First-principles data

crystal & symmetry & system & experimental value & functional & remark & surface energy σ [J m⁻²] \\
\hline
Au-Cu compound AuCu$_{4}$ & #87 & (110)-oriented surface, 4.1 Å slab & Cu0.8Au0.2 (alloy): mean surface energy 1.16 J/m² (1123 K) & PBEsol & - & 1.82 \\
Pd2AgSn2 & P-3m1 & (10-10) surface, 11.8 Å film & - & PBEsol & - & 1.31 \\
CsO$_{4}$Br (001) surface & #141 & 11.1 Å slab & - & HSE12s & doubtful: it includes the strain energy of another functional's geometry & 0.08 \\
SrUO4 & R-3m & (11-20) surface, 7.8 Å film & - & PBEsol & - & 0.84 \\
MnRuIrGe (manganese ruthenium iridium germanide) & #216 & (110)-oriented surface, 4.2 Å slab & - & r2SCAN+rVV10 & doubtful & 2.22 \\
Mg3Au2Zn4 & C2/m & (010) surface, 4.3 Å film & - & PBEsol & - & 1.01 \\
ZnSiO$_{3}$ (010) surface & #30 & 10.8 Å slab & - & SevenNet-l3i5+D3(BJ) (machine-learned potential) & - & 1.08 \\
Zr-In-Al compound Zr$_{2}$InAl & #47 & (110)-oriented surface, 7.5 Å slab & - & r2SCAN & - & 1.46 \\
Ba$_{2}$Se$_{3}$ (barium selenide) & #2 & (010)-oriented surface, 14.7 Å slab & - & optB88-vdW & doubtful: it includes the strain energy of another functional's geometry & 0.58 \\
V-Au compound VAu$_{3}$ & #129 & (100)-oriented surface, 7.8 Å slab & - & LDA & doubtful: it includes the strain energy of another functional's geometry & 1.86 \\
RuPS & P21/c & (100) surface, 5.3 Å film & - & LDA & doubtful: it includes the strain energy of another functional's geometry & 1.54 \\
Hf-Zr-Co-Ni compound HfZrCoNi & #38 & (110)-oriented surface, 7.6 Å slab & - & mBEEF & doubtful: it includes the strain energy of another functional's geometry & 1.86 \\
Li2SrAg2P2 & R-3m & (10-11) surface, 7.4 Å film & - & HSE06 & doubtful: it includes the strain energy of another functional's geometry & 0.96 \\
Y$_{3}$AsS$_{2}$ (10$\bar{1}$0) surface & #164 & 6.8 Å slab & - & r2SCAN & - & 1.24 \\
ZrNb$_{2}$C$_{2}$ (zirconium niobium carbide) & #71 & (100)-oriented surface, 8.1 Å slab & - & r2SCAN & - & 3.27 \\
Fe-Co-Ni compound FeCo$_{3}$Ni$_{3}$ & #160 & (11$\bar{2}$0)-oriented surface, 6.1 Å slab & - & PBEsol & - & 2.77 \\
V-Mo-Cr compound V$_{2}$MoCr & #123 & (110)-oriented surface, 4.2 Å slab & - & HSE06 & doubtful: it includes the strain energy of another functional's geometry & 3.09 \\
Zr$_{4}$AuGe (zirconium gold germanide) & #124 & (101)-oriented surface, 4.2 Å slab & - & LDA & doubtful: it includes the strain energy of another functional's geometry & 2.00 \\
Ba-Ir-Ni-Zn compound Ba$_{2}$IrNiZn$_{6}$ & #166 & (10$\bar{1}$0)-oriented surface, 7.6 Å slab & - & PBEsol & - & 0.99 \\
Sn2HgBi2 & P-1 & (001) surface, 5.7 Å film & - & HSE06 & doubtful: it includes the strain energy of another functional's geometry & 0.54 \\
LiPdH (lithium palladium hydride) & #123 & (110)-oriented surface, 21.4 Å slab & - & PET-MAD-S 1.6 (machine-learned potential) & - & 0.94 \\
La-Sc-Al compound LaSc$_{2}$Al$_{3}$ & #123 & (110)-oriented surface, 7.3 Å slab & - & HSE12s+SOC & doubtful: it includes the strain energy of another functional's geometry & 1.19 \\
MgS2 & Pa-3 & (001) surface, 12.1 Å film & - & PBEsol+D3 & doubtful: it includes the strain energy of another functional's geometry & 0.72 \\
TiEuO$_{3}$Cl (110) surface & #12 & 10.7 Å slab & - & HSE06 & doubtful: it includes the strain energy of another functional's geometry & 0.70 \\
RbLiCl2 & P4/nmm & (100) surface, 4.7 Å film & - & WC & doubtful: it includes the strain energy of another functional's geometry & 0.28 \\
Ca-Pd-Cu compound Ca$_{3}$PdCu & #11 & (010)-oriented surface, 8.3 Å slab & - & r2SCAN & - & 0.77 \\
Mo$_{3}$Zn$_{2}$N (molybdenum zinc nitride) & #213 & (001)-oriented surface, 6.7 Å slab & - & r2SCAN & - & 2.55 \\
Y-Sc-Ag compound Y$_{2}$ScAg & #123 & (110)-oriented surface, 4.9 Å slab & - & SevenNet-0 (machine-learned potential) & - & 0.72 \\
Ca-Mg compound Ca$_{4}$Mg & #114 & (001)-oriented surface, 7.7 Å slab & - & WC & doubtful: it includes the strain energy of another functional's geometry & 0.77 \\
Nb-V-W compound NbV$_{5}$W$_{4}$ & #123 & (110)-oriented surface, 8.6 Å slab & - & HSE06 & doubtful: it includes the strain energy of another functional's geometry & 3.02 \\
Al$_{3}$Cu$_{2}$CoZrSc$_{2}$ (010) surface & #38 & 17.0 Å slab & - & HSE06 & doubtful: it includes the strain energy of another functional's geometry & 1.51 \\
Cs$_{2}$NaMnH$_{6}$ (cesium sodium manganese hydride) & #164 & (11$\bar{2}$0)-oriented surface, 6.2 Å slab & - & PBEsol & - & 0.21 \\